Calculated properties

C (Fd-3m), Mg on C's site next to Si on C's site, charge -1, spin 1/2, about Cs symmetry, nucleus: C with 4 C at 1.51 to 1.55 Å, 4.41 Å from the atom with the most spin, mean of 2 alike by hybrid DFT (HSE06) → A(¹³C) principal value (smallest in magnitude) 12.5 MHz, ¹³C hyperfine principal value A_2 (intermediate in magnitude) 12.7 MHz, ¹³C hyperfine principal value A_zz (largest in magnitude) 15.8 MHz, core spin-polarisation contribution to the ¹³C Fermi contact term -0.50 MHz
4H-silicon carbide (P6_3mc), defect pair of Si on the C site and substitutional vanadium on the Si site, 4H polytype, charge +2, spin 1/2, on the hexagonal site of C and the hexagonal site of Si, about Cs symmetry, nucleus: C with 4 Si at 1.84 to 1.89 Å, 3.68 Å from the atom with the most spin, mean of 2 alike by hybrid DFT (HSE06) → A(¹³C) principal value (smallest in magnitude) 2.90 MHz, ¹³C hyperfine principal value A_2 (intermediate in magnitude) 3.21 MHz, ¹³C hyperfine principal value A_zz (largest in magnitude) 5.41 MHz, core spin-polarisation contribution to the ¹³C Fermi contact term -0.23 MHz